First-principles data

formula	space group	system	functional	remark	result
near-interface H interstitial in SiO2/Si(111)	-	5.3 Å into the amorphous SiO2 from interface 2, bonded to 1 O at charge +1, bonded to 1 Si at charge -1, Fermi level at the VBM of Si, against H2 molecules	HSE06	one site in one model; its depth differs with its charge; not checked against measurements	formation energy (charge +1) 0.89 eV
an interstitial N2 molecule in amorphous In-Ga-Zn oxide (In:Ga:Zn = 5:1:6)	-	charge 0, as an N2 molecule, with N bonded to no metal, and N bonded to Zn at 2.44 Å	r2SCAN	a learned potential made the glass	N-N bond length 1.097 Å; highest harmonic wavenumber of the defect's atoms, with the host held 2347 cm-1; mean Bader charge of that N -0.06 e
Ca at the Σ3 (111)[1-10] symmetric tilt grain boundary in bcc Mo	-	substituting for Mo 3.8 Å from the boundary plane, one solute atom per 0.69 nm²	r2SCAN	this method missed its lab check	segregation energy from a substitutional site in bulk Mo (negative if bound) 0.27 eV
h-BN	P63/mmc, hexagonal	B-on-N antisite defect next to a N-on-B antisite defect (B(N)–N(B)), at the measured lattice, charge +1, spin 1/2, about Cs symmetry, nucleus: B with 3 N at 1.39 to 1.55 Å, 2.45 Å from the atom with the most spin	HSE06	in a test radical the isotropic part was over 25% off the all-electron value	isotropic ¹¹B hyperfine coupling a -9.42 MHz; axial ¹¹B hyperfine coupling b (A∥ = a + 2b) -1.38 MHz
zinc-blende GaSb	-	Ga-site vacancy (V(Ga)), net spin 1 μB at charge -2 and 0 μB at charge -3	r2SCAN	depends on the cell's size; such values missed their lab check	emission width at 0 K (hole capture at charge -3) 0.04 eV
amorphous indium zinc oxide with an atomic In:Zn ratio of 1:1	-	O atom (bonded to 3 In and 1 Zn; to 3 In without the defect; 3.53 Å from the defect) at an O vacancy (charge 0; the missing O was bonded to 2 In and 2 Zn; nearest metals Zn at 1.7 Å, In at 1.8 Å, In at 2.1 Å, Zn at 2.3 Å and Zn at 3.0 Å)	r2SCAN	such values missed their lab check; a learned potential made the glass	quadrupole coupling C_Q of ¹⁷O -1.73 MHz; field-gradient asymmetry η 0.81
bixbyite In2O3	Ia-3, cubic	Mo at the In position next to an In-site vacancy (Mo(In)–V(In)), on the In site with 6 O neighbours at a mean 2.19 Å and the In site with 6 O neighbours at a mean 2.19 Å, net spin 0 μB at charge +2 and 1 μB at charge +1, in a metastable form at charge +1	HISS	one charge is never the lowest (negative U); such barriers missed their lab check, and real ones can be far lower	classical capture barrier from the configuration-coordinate curves (electron capture at charge +2) 0.00 eV; Marcus capture barrier (electron capture at charge +2) 0.00 eV
Si0.5Ge0.5(100) (2×1), H-capped on every dimer atom, with 3.3 nm⁻² of extra O added	-	recoil ejection of SiO from the surface, kick along the outward normal to the group SiO as a whole with ligands that it shared with its neighbours, which has 3 Si-Ge and 1 O-Si bonds to the surface and whose Si lies 3.54 Å below the highest atom, 1.22 nm² cell at 0 K, one trajectory after a recoil of 14.81 eV	r2SCAN molecular dynamics	-	largest displacement in the slab (as the SiO comes clear) 1.76 Å
TiSi2	Cmcm, orthorhombic	interstitial Cr (Cr(i)) diffusion, axes a < c < b	RPBE on r2SCAN geometries	not checked against measurements	migration barrier (within the (010) plane) 3.14 eV; upper bound on the migration barrier (in all three dimensions) 3.80 eV; solution energy at the highest saddle (against bulk Cr) 4.85 eV
hydroxylated anatase TiO2(001), with 4.7 terminal OH per nm²	-	Cl atom (bonded to Si, and to Ti of the surface; one of 2 alike) of intact adsorbed SiHCl3, coverage 0.78 per nm²	r2SCAN+rVV10	the real surface's full reconstruction is left out	bond length Cl-Si 2.29 Å; bond length Cl-Ti (to the surface) 2.51 Å; height above the adsorbate-free surface's top heavy atom 0.8 Å
step NH3* + Cl* → NH2* + HCl* on Mo5Si3(110) with Si termination	-	-	RPBE//rev-vdW-DF2	-	activation barrier from the separately adsorbed reactants 1.48 eV
3C-SiC	F-43m	Mg on C's site, neutral, Mg relaxed off the site, like an interstitial beside a vacancy, 1e20 defects/cm³	PBEsol (partly with r2SCAN force constants) + T-matrix and Boltzmann transport	the same calculation in r2SCAN missed its lab check; from a small supercell, whose images affect the defect strongly	mean phonon-defect scattering rate from the force-constant change alone (2 THz) 1.7 ns⁻¹; mean phonon-defect scattering rate from the force-constant change alone (3 THz) 17 ns⁻¹; mean phonon-defect scattering rate from the force-constant change alone (4 THz) 250 ns⁻¹; mean phonon-defect scattering rate from the force-constant change alone (6 THz) 130 ns⁻¹; mean phonon-defect scattering rate from the force-constant change alone (8 THz) 210 ns⁻¹; mean phonon-defect scattering rate from the force-constant change alone (12 THz) 220 ns⁻¹
α-cristobalite SiO2(101) surface with 4.9 single silanol groups per nm²	-	band of the C-H stretch of CH3 bonded to N (one mode per cell) at the reacting site after the step O-H* + HfCp(NMe2)3 → O-Hf(NMe2)3* + CpH, 1.6 nm² cell	rev-vdW-DF2	the product may have lower forms	mean length of the stretching bonds 1.097 Å
Ga in place of one Ru atom in the top plane of the Ru(10-11) surface	-	-	BEEF-vdW on rescaled rev-vdW-DF2 geometries	the same calculation in rev-vdW-DF2 missed its lab check on pure metals	substitution energy (Ga taken from gaseous GaH3 minus 3/2 H2, Ru returned to solid Ru) -2.92 eV; segregation energy (from the like site 4.4 Å deep, negative if this site is favored) -1.48 eV
monoclinic HfO2	P21/c, monoclinic	Mg at the Hf position next to W at the Hf position (Mg(Hf)–W(Hf)), charge +1, spin 1/2, about C1 symmetry, nucleus: O with 1 Mg at 2.01 Å and 2 Hf at 2.01 to 2.05 Å, 2.75 Å from the atom with the most spin	PBEsol on HSE06 geometries	this charge is never the stable one	isotropic ¹⁷O hyperfine coupling a -6.17 MHz; axial ¹⁷O hyperfine coupling b (A∥ = a + 2b) -11.6 MHz; quadrupole coupling eQVzz/h of ¹⁷O 1.14 MHz; net spin on the atom (in its Voronoi cell) 0.075 electrons
the reaction Al(CH3)3Cl* + Rh(PF3)2* → Rh(CH3)(PF3)2* + Al(CH3)2Cl* on Rh(100)	-	-	r2SCAN+rVV10//rev-vdW-DF2	the same calculation in rev-vdW-DF2 missed its lab check; a ligand is bound by another atom than usual; only an estimate, as no saddle converged	activation barrier from the separately adsorbed reactants 0.58 eV